{"compound": "InP (indium(III) phosphide)", "space_group": "P63mc, hexagonal", "system": "γ-line for a rigid shift of 1/3[-1-123] on the (11-22) plane, interlayer distance across the slip plane: 1.33 Å", "method": "LDA on r²SCAN geometries", "remark": "not checked against measurements", "unstable stacking fault energy (relaxed only along the normal) [mJ/m²]": 1635}
{"compound": "C (carbon)", "space_group": "Fd-3m, cubic", "system": "γ-line for a rigid shift of 1/6[11-2] on the (111) plane, glide-set plane, 2% in-plane biaxial compression", "method": "DFT-r2SCAN", "remark": "not checked against measurements", "unstable stacking fault energy (relaxed only along the normal) [mJ/m²]": 6516, "fraction of the slip at the energy's maximum (relaxed only along the normal)": 0.5, "greatest restoring stress (relaxed only along the normal) [GPa]": 158.07, "fault energy after the whole slip (relaxed only along the normal) [mJ/m²]": 177}
{"compound": "AlAs", "space_group": "F-43m", "system": "slip by 1/2[1-10] on (111), in the shuffle set, with 10×10²⁰ free electrons per cm³", "method": "HSE06 on r²SCAN geometries", "remark": "not checked against measurements", "unstable stacking fault energy (relaxed only along the normal) [mJ/m²]": 1039}
{"compound": "AlN", "space_group": "P63mc", "system": "slip by 1/3[-12-10] on (10-10), between atomic planes 0.90 Å apart, between its closer planes", "method": "HSE06 on r²SCAN geometries", "remark": "not checked against measurements", "unstable stacking fault energy (also relaxed sideways) [mJ/m²]": 3858}
{"compound": "CdTe (cadmium telluride)", "space_group": "F-43m, cubic", "system": "γ-line for a rigid shift of 1/2[1-10] on the (111) plane, shuffle set, 2% biaxial tensile strain in the slip plane", "method": "PBEsol on r²SCAN geometries", "remark": "not checked against measurements", "unstable stacking fault energy (also relaxed sideways) [mJ/m²]": 418}
{"compound": "ZnSe (zinc(II) selenide)", "space_group": "F-43m, cubic", "system": "γ-line for a rigid shift of 1/6[11-2] on the (111) plane, glide-set plane neighbouring an intrinsic fault, as for twin growth", "method": "LDA on r²SCAN geometries", "remark": "not checked against measurements", "unstable stacking fault energy (relaxed only along the normal, relative to the perfect crystal) [mJ/m²]": 832, "fault energy after the whole slip (relaxed only along the normal, relative to the perfect crystal) [mJ/m²]": 21.5}
{"compound": "Ta (tantalum metal)", "space_group": "Im-3m, cubic", "system": "shear displacement by [001] across the (110) plane", "method": "RPBE on r²SCAN geometries", "remark": "not checked against measurements", "unstable stacking fault energy (relaxed only along the normal) [mJ/m²]": 1590}
{"compound": "TiAl3 (titanium trialuminide)", "space_group": "I4/mmm, tetragonal", "system": "shear displacement by [1-10] across the (112) plane, interlayer distance across the slip plane: 2.29 Å", "method": "LDA on r²SCAN geometries", "remark": "not checked against measurements", "unstable stacking fault energy (also relaxed sideways) [mJ/m²]": 740}
{"compound": "GaSb (gallium antimonide)", "space_group": "F-43m, cubic", "system": "γ-line for a rigid shift of 1/2[1-10] on the (111) plane, shuffle set, 3% tensile strain normal to the slip plane, including work against the constant normal stress", "method": "LDA on r²SCAN geometries", "remark": "not checked against measurements", "unstable stacking fault energy (relaxed only along the normal) [mJ/m²]": 889}
{"compound": "CuPd", "space_group": "Pm-3m, cubic", "system": "shear displacement by [001] across the (110) plane", "method": "LDA on r²SCAN geometries", "remark": "not checked against measurements; the true top may lie between two points", "unstable stacking fault energy (also relaxed sideways) [mJ/m²]": 488}
{"compound": "InAs (indium(III) arsenide)", "space_group": "F-43m, cubic", "system": "γ-line for a rigid shift of 1/2[1-10] on the (110) plane", "method": "LDA on r²SCAN geometries", "remark": "not checked against measurements", "unstable stacking fault energy (relaxed only along the normal) [mJ/m²]": 1033}
{"compound": "Cu3Ge (copper germanide)", "space_group": "Pmmn, orthorhombic", "system": "shear displacement by [100] across the (010) plane, interplanar spacing at the slip plane 2.08 Å, lattice parameters b < c < a", "method": "LDA on r²SCAN geometries", "remark": "not checked against measurements", "unstable stacking fault energy (relaxed only along the normal) [mJ/m²]": 661}